With r2SCAN meta-GGA, we obtain for Co3Au3HgSn4 [C2/m] an enthalpy of formation of 0.11 eV atom⁻¹. Calculations on Ba2Y2Ni4Ir3H2 [C2/m] with r2SCAN meta-GGA (remark: the magnetic order is undecided) yield a magnetization M of 0.00 μB per atom.